compound & case & theory & remark & initial-state oxygen 1s core-electron binding energy minus its mean value in the film without defects [eV] & O 1s binding energy shift in the initial-state approximation, relative to the same atom without the defect [eV] \\
\hline
a-InGaZnO₄ & O atom (bonded to 1 Ga and 2 Zn; 3.01 Å from the defect) at an O vacancy holding two H (charge 0; as two H on metals; the missing O was bonded to 1 In, 1 Ga and 1 Zn; nearest metals Ga at 1.8 Å, Zn at 2.2 Å, In at 2.3 Å, Zn at 2.8 Å and Ga at 3.6 Å) & r²SCAN & not checked against measurements; a learned potential made the glass; includes a lasting rearrangement of the glass; with the core hole its sign may differ & -0.14 & 0.31 \\
amorphous In-Ga-Zn oxide (In:Ga:Zn = 1:1:2) & O atom (bonded to 2 In and 2 Zn; 3.92 Å from the defect) at an O vacancy holding one H (charge -1; as H on metal; the missing O was bonded to 2 Ga and 1 Zn; nearest metals In at 1.8 Å, Zn at 2.1 Å, Ga at 2.7 Å, In at 3.0 Å and Ga at 3.1 Å) & r²SCAN & not checked against measurements; a learned potential made the glass; it may ionize in a larger cell; metals trap two of the electrons, and in HSE06 such forms are almost never as stable as charge +1; without the cell's charged background, about 0.2 eV higher per unit of positive charge; with the core hole its sign may differ & -0.29 & -0.42 \\
amorphous In-Ga oxide (In:Ga = 3:1) & O atom (bonded to 2 In and 1 Ga; 3.39 Å from the defect) at interstitial H (charge +1; as a hydroxyl; nearest metals In at 2.5 Å, In at 2.7 Å, In at 2.7 Å, In at 2.9 Å and In at 3.0 Å) & r²SCAN & not checked against measurements; a learned potential made the glass; includes a lasting rearrangement of the glass; without the cell's charged background, about 0.2 eV higher per unit of positive charge; with the core hole its sign may differ & 0.12 & 0.12 \\
amorphous mixed oxide of indium, gallium and zinc in the atomic proportions 1:2:1 & O atom (bonded to 2 Ga and 1 Zn; 2.92 Å from the defect) at an O vacancy holding two H (charge +2; as one H on metal and a hydroxyl; the missing O was bonded to 1 Ga and 3 Zn; nearest metals Zn at 1.8 Å, Zn at 1.9 Å, Zn at 2.1 Å, Ga at 2.4 Å and In at 3.4 Å) & r²SCAN & not checked against measurements; a learned potential made the glass; without the cell's charged background, about 0.2 eV higher per unit of positive charge; with the core hole its sign may differ & 0.35 & 0.50 \\